According to rev-vdW-DF2, the reaction CH2NH2* → CH2NH* + H* on N/Ti-terminated TiN(100) (remark: this method missed its lab check) has a reaction barrier measured from the adsorbed reactant of 1.25 eV.
At the r²SCAN+rVV10//rev-vdW-DF2 level, cyclo[CCHCHCHCHCH](ads) → CHCHCHCHCHC(ads) on Ni(111) (remark: the same calculation in rev-vdW-DF2 missed its lab check) shows a reaction barrier measured from the adsorbed reactant of 0.73 eV.
According to r²SCAN+rVV10//rev-vdW-DF2, the formation of surface-bound Al(Me-amd) and N(CH<sub>3</sub>)<sub>2</sub> species from adsorbed Al(N(CH<sub>3</sub>)<sub>2</sub>)(Me-amd) on the Al/Ni-terminated NiAl(110) facet (Me-amd: N,N'-dimethylacetamidinate) (remark: the same calculation in rev-vdW-DF2 missed its lab check) has a reaction barrier measured from the adsorbed reactant of 1.11 eV.
According to optB88-vdW//rev-vdW-DF2, the decomposition step of surface-bound cyclic CH(SiH)CHCHCHCH to cyclic CH(Si)CHCHCHCH plus adsorbed H on Co/Si-terminated CoSi(100) (remark: the same calculation in rev-vdW-DF2 missed its lab check) has a reaction barrier measured from the adsorbed reactant of 0.32 eV.
According to rev-vdW-DF2, the reaction Ru(dmbd)(CO)3* → Ru(CH3C(CH2)C(CH2)CH2)(CO)3* + H* on Ru/Si-terminated CsCl-type RuSi(110) (dmbd: 2,3-dimethylbutadiene) (remark: this method missed its lab check) has a reaction barrier measured from the adsorbed reactant of 1.04 eV and a TS energy vs. gas-phase reactant of 0.24 eV.
At the RPBE//rev-vdW-DF2 level, the elementary step cyclo[C(CHCH<sub>3</sub>)CHCHCHCH]_ads → cyclo[C(CHCH<sub>2</sub>)CHCHCHCH]_ads + H_ads at the Al-terminated RuAl(100) surface shows a reaction barrier measured from the adsorbed reactant of 1.29 eV and a TS energy vs. gas-phase reactant of -0.12 eV.
According to rev-vdW-DF2, Sc(CH<sub>3</sub>CH(CH<sub>2</sub>)CH<sub>3</sub>)Br<sub>2</sub>* → ScBr<sub>2</sub>* + CH<sub>3</sub>CH(CH<sub>2</sub>)CH<sub>3</sub>* on the Al/Sc-terminated Al<sub>3</sub>Sc(111) surface (remark: this method missed its lab check) has a reaction barrier measured from the adsorbed reactant of 0.36 eV.
At the rev-vdW-DF2 level, the elementary step c-(CH<sub>2</sub>CHCHCHCHCH)* → C<sub>6</sub>H<sub>6</sub>* + H* over Co(0001) (remark: this method missed its lab check) shows a reaction barrier measured from the adsorbed reactant of 0.39 eV.
According to r²SCAN+rVV10//rev-vdW-DF2, the reaction Si(CH3)2(OC(CF3)(CHC(CF3)(O)))* → Si(CH3)(OC(CF3)(CHC(CF3)(O)))* + CH3* on Ir(111) (remark: the same calculation in rev-vdW-DF2 missed its lab check) has a reaction barrier measured from the adsorbed reactant of 0.35 eV.
According to rev-vdW-DF2, the reaction SiF3N(CH3)2* → N(CH3)2* + SiF3* on Si-terminated hexagonal MoSi2(10-11) (remark: this method missed its lab check; the saddle is mainly another motion than the bond's breaking) has a reaction barrier measured from the adsorbed reactant of 0.52 eV and a TS energy vs. gas-phase reactant of 0.00 eV.
At the optB88-vdW//rev-vdW-DF2 level, the reaction Mo(CH2CHCH2)Cp(CO)2* → Mo(CH2CHCH2)(CO)2* + (Cp)* on Mo(110) precovered with 2.9 CH2CHCH2 per nm² (surface cell area 1.75 nm²) (remark: the same calculation in rev-vdW-DF2 missed its lab check on clean surfaces' barriers; the layer rearranges into a higher form than its reference, and a lower one may exist; an adsorbed state may be short-lived; the search may have missed a lower arrangement of the layer; a lower path may have been missed; only an estimate, as no saddle converged; DFT didn't follow the whole path) shows a reaction barrier measured from the adsorbed reactant of 3.00 eV.
At the rev-vdW-DF2 level, the formation of MoO(NH<sub>2</sub>)* and Cl* from MoO(NH<sub>2</sub>)Cl* on the Mo/N-terminated β-Mo<sub>2</sub>N(001) slab (remark: this method missed its lab check) shows a reaction barrier measured from the adsorbed reactant of 0.05 eV.
At the RPBE//rev-vdW-DF2 level, the reaction Ti(N(CH3)2)2Cl* → Ti(N(CH3)2)Cl* + N(CH3)2* on Al-terminated γ-TiAl(110) (remark: may include the slab's own magnetism) shows a reaction barrier measured from the adsorbed reactant of 0.86 eV.
At the RPBE//rev-vdW-DF2 level, the reaction AlH2(hfac)* → AlH(hfac)* + H* on Rh(111) (hfac: hexafluoroacetylacetonate) (remark: the barrier may be too low, as DFT didn't follow the whole path) shows a reaction barrier measured from the adsorbed reactant of 0.06 eV and a TS energy vs. gas-phase reactant of -0.72 eV.
At the optB88-vdW//rev-vdW-DF2 level, the reaction cyclo[CH(SiI)CHCHCHCH]* → (Cp)* + SiI* on Si-terminated NbSi2(10-12) (remark: the same calculation in rev-vdW-DF2 missed its lab check; the barrier may be too low, as DFT didn't follow the whole path) shows a reaction barrier measured from the adsorbed reactant of 0.48 eV.
According to r²SCAN+rVV10//rev-vdW-DF2, H atom transfer from adsorbed Ta(C<sub>2</sub>H<sub>5</sub>)I<sub>4</sub> to the Al-terminated Al<sub>3</sub>Ta(110) surface, leaving Ta(C<sub>2</sub>H<sub>4</sub>)I<sub>4</sub>* (remark: the same calculation in rev-vdW-DF2 missed its lab check) has a reaction barrier measured from the adsorbed reactant of 1.37 eV.